Within r2SCAN+rVV10, ZrIrIn [No. 189] (remark: the magnetic order is undecided) is found to have a site magnetic moment (max.) of 0.22 μ_B, a magnetic polarization J of 0.02 T, a magnitude of the spin polarization at the Fermi level of 27 % and an energy of the lowest non-ferromagnetic order relative to the ferromagnetic state of 1 meV per magnetic atom.
Ag₂HgGeTe₄ [No. 121] was studied in r2SCAN+rVV10, where its E_f equals -0.08 eV per atom.
Ti₃InC [No. 63] (nonmagnetic calculation) was studied in r2SCAN, where its density ρ equals 5.81 g/cm3, its cohesive energy (E_coh) equals 5.41 eV per atom and its Fermi-level density of states equals 0.725 per eV per atom.
Within r2SCAN+rVV10, PdTe₄ [No. 53] is found to have an E_f of -0.14 eV per atom.
Within r2SCAN, CsZn4(BO3)3 [P2/c] is found to have a density ρ of 4.26 g/cm3, an energy relative to competing phases of 2 meV atom⁻¹ and a cohesive energy (E_coh) of 5.12 eV per atom.
Within r2SCAN, Cr₃MnAl₂ [No. 99] (nonmagnetic calculation) is found to have a density ρ of 6.08 g/cm3, a cohesive energy (E_coh) of 3.46 eV per atom and a Fermi-level density of states of 0.578 per eV per atom.
Within band alignment (HSE06, as a correction to r2SCAN+rVV10), the (011) surface of KNd2NbO6 [P21/c] (against: TiO2) (remark: about 0.7 eV less on a face of like energy; 4f levels left out) is found to have a HSE06 conduction band offset at the most stable surface relative to rutile TiO₂ of 5.42 eV.
Y₂Au₃Al₅ [No. 72] was studied in r2SCAN, where its E_f equals -0.73 eV per atom.